{"formula": "interstitial K in amorphous Ta4N5", "case": "relaxed from the largest voids, site-averaged", "xc": "RPBE on r²SCAN geometries", "remark": "not checked against measurements; a learned potential made the glass", "heat of solution relative to bulk K [eV]": 1.17}
{"formula": "β-Si3N4(0001) with 6.0 OH and 6.0 NH per nm², carrying the product of O-H* + Ru(EtCp)2 → O-Ru(EtCp)* + EtCpH", "case": "reaction Ru(EtCp)* + H2 → RuH(EtCp)* + H* (with that H on an atom that held the fragment), 1.50 nm² cell, gas at 10 Pa", "xc": "transition-state theory on r²SCAN+rVV10", "remark": "not checked against measurements; the slab has a lower form", "log10 kr (reverse reaction, kr in s⁻¹) at 250 °C": 8.7}
{"formula": "gas-phase insertion reaction of SiCl2 with ScBr3 giving Sc(SiBrCl2)Br2", "xc": "ωB97M-V//ωB97X-D3(BJ)", "remark": "this method missed its lab check on transition metals' reaction enthalpies; the bond is only partly broken in the product", "H(products) − H(reactants) at 298 K [kJ/mol]": -83.0, "reaction free energy ΔG at 100 °C and 1 bar [kJ/mol]": -21.3, "reaction free energy ΔG at 200 °C and 1 bar [kJ/mol]": -3.8, "reaction free energy ΔG at 300 °C and 1 bar [kJ/mol]": 13.6, "reaction free energy ΔG at 400 °C and 1 bar [kJ/mol]": 30.9}
{"formula": "monoclinic HfO2(010) between TiN(001) electrodes", "case": "O atom (bonded to 2 Hf at 1.95 to 1.97 Å with an angle of 108°; 2.7 Å from the defect's centre; 4.3 Å into the monoclinic HfO2(010) from the electrode's outer plane) at interstitial O (2.1 Å into the monoclinic HfO2(010) from the electrode's outer plane) in a stack", "xc": "r²SCAN ΔSCF", "remark": "atoms' shifts narrowly missed their lab check; one small model of the interface; the stack has a lower, rebuilt form; includes a wider rearrangement of the stack; atoms move off their sites; the oxide's binding energies are probably too high", "Fermi-level-referenced O 1s binding energy (calibrated with one measured line) [eV]": 530.17}